Mn3Fe2Ni5 (P4/mmm), -0.75% (001) biaxial strain
functional: LDA
net spin moment: 2.0 Bohr magnetons per atom

LuScAl2O6 (Imm2)
functional: SevenNet-l3i5 (machine-learned potential)
remark: without LO-TO splitting
highest optical phonon frequency at Γ: 729 cm^-1